Computed values

Formula & Space group & Theory & Remark & Formation energy [eV atom⁻¹] & experimental value \\
\hline
tetragonal Al1 As2 Ga1 O8 & I-4m2 & DFT (PBEsol) & - & -1.59 & - \\
monoclinic S4 Sn1 Zr1 & P2/m & HSE06+D3(BJ) & - & -1.18 & - \\
rhombohedral Mg7 S5 Se1 Te1 & R3m & MACE-MPA-0 (machine-learned potential) & - & -1.28 & - \\
trigonal As1 B1 Ga3 N3 & P3m1 & r²SCAN+SOC & - & -0.48 & - \\
tetragonal As1 Cu1 Li2 S4 & I-42m & HSE06 hybrid DFT & - & -0.71 & - \\
orthorhombic Au4 Mo3 Ru4 Ta1 & Imm2 & HSE06 hybrid DFT & - & 0.13 & - \\
orthorhombic C2 Ir1 La1 & Cmcm & r2SCAN meta-GGA & - & -0.45 & - \\
orthorhombic Ba1 Ga2 In1 Zn1 & Imm2 & DFT (PBEsol) & - & -0.41 & - \\
hexagonal C4 V3 W1 & P-6m2 & PET-OMAD-S (machine-learned potential) & - & -0.27 & - \\
triclinic As3 B4 Ga1 P1 Sb1 & P1 & DFT (PBEsol) & - & 0.00 & - \\
tetragonal Au1 Sc1 Y1 & I4mm & OFR2 & - & -0.52 & - \\
Sn2As2Te5 & Cm & PET-OMat-S (machine-learned potential) & - & -0.09 & - \\
tetragonal Ca1 Cu2 Ge1 Si1 & I4mm & OFR2 & doubtful: it includes the strain energy of another functional's geometry & -0.41 & - \\
orthorhombic Al2 W1 & Cmcm & RPA@r²SCAN & - & -0.12 & - \\
tetragonal Cd1 Pt1 W1 & P4/nmm & r2SCAN meta-GGA & - & -0.16 & - \\
ZrSSe & P-3m1 & RPA@r²SCAN & - & -1.66 & - \\
tetragonal Cd1 Ga2 Hf1 & P4/mmm & MS-PBEl & - & -0.31 & - \\
cubic potassium antimony hexafluoride & Fm-3m & r2SCAN meta-GGA & - & -2.78 & - \\
orthorhombic Al2 Ba1 Cd1 Si1 & Imm2 & DFT (PBEsol) & - & -0.28 & - \\
tetragonal Mo2 Pt1 Rh1 & P4/mmm & DFT (PBEsol) & - & -0.28 & - \\
tetragonal As1 B1 Si2 & I-42d & DFT-LDA & doubtful: it includes the strain energy of another functional's geometry & -0.06 & - \\
orthorhombic As1 Mo1 P1 & Cmc2₁ & BEEF-vdW & - & -0.36 & - \\
orthorhombic B1 In2 Ir2 & Immm & MACE-MPA-0 (machine-learned potential) & - & -0.19 & - \\
trigonal Ba3 Ca1 O9 Ru2 & P-3m1 & AM05 & doubtful: it includes the strain energy of another functional's geometry & -2.29 & - \\
cubic Ni2 O4 Sn1 & Fd-3m & r2SCAN meta-GGA & not the ground state & -1.40 & - \\
monoclinic Ba1 Ca1 O4 Pd1 & P2/m & r²SCAN+D3(BJ)-ATM & - & -2.00 & - \\
LiNbO3-type magnesium titanium trioxide & R3c & N12 & - & -2.89 & MgTiO3 (geikielite, R-3): formation enthalpy = -375.8 kcal/mol, or -3.259 eV/atom \\
monoclinic As3 Cd1 In2 P1 Si1 & Cm & optB88-vdW & doubtful: it includes the strain energy of another functional's geometry & -0.16 & - \\
orthorhombic P1 Pt1 Sr2 & Amm2 & PET-OMat-S (machine-learned potential) & - & -0.91 & - \\
orthorhombic Br1 F1 O1 Sn2 & Cmme & rVV10 & doubtful: it includes the strain energy of another functional's geometry & -1.70 & - \\
monoclinic Ge1 Pb3 Se8 & P2/m & DFT-LDA & doubtful: it includes the strain energy of another functional's geometry & -0.07 & - \\
rhombohedral Cd2 Mg2 Se5 Zn1 & R3m & optB86b-vdW & doubtful: it includes the strain energy of another functional's geometry & -0.85 & - \\